crystal & method & remark & closest Ta-Ta approach [Å] \\
\hline
Σ41 (338)[1-10] symmetric tilt grain boundary in bcc Ta & DFT (r2SCAN) & may depend on the cell's size & 2.54 \\